Simulation summary

At the G0W0 with spin-orbit coupling level, rutile hafnium oxide shows a calculated energy gap of 6.2 eV. In the lab, HfO2 (phase not stated) shows a band gap of 5.65 eV (300 K). At the r²SCAN+rVV10 level, ZnCoS2 [R3m] shows a shear elastic modulus of 35 GPa and a Young's modulus of 91 GPa. At the r²SCAN+rVV10 level, a (131)-oriented orthorhombic Cs2Se2Te surface [No. 36] shows a surface formation energy of 0.3 J/m². According to r²SCAN, NdLuSc2O6 [P21/m] has a shear elastic modulus of 86 GPa and a Young's modulus of 222 GPa.